Calculated properties

Crystal	Space group	Method	Result
monoclinic MnCo<sub>2</sub>Pt<sub>8</sub>	C2/m, No. 12	DFT-r2SCAN	V<sub>zz</sub>(Mn) 0.90 ×10²¹ V/m²; η<sub>Q</sub>(Mn) 0.67; Mn quadrupolar coupling magnitude 7.14 MHz; highest nuclear quadrupole resonance frequency of manganese 1.99 MHz; V<sub>zz</sub>(Co) -3.91 ×10²¹ V/m²; η<sub>Q</sub>(Co) 0.44
BaNiCuZn	R3m	DFT-r2SCAN	V<sub>zz</sub>(Ba) -15.1 ×10²¹ V/m²; η<sub>Q</sub>(Ba) 0.00; Ba quadrupolar coupling magnitude 86.2 MHz; highest nuclear quadrupole resonance frequency of barium 43.1 MHz; V<sub>zz</sub>(Ni) 4.12 ×10²¹ V/m²; η<sub>Q</sub>(Ni) 0.00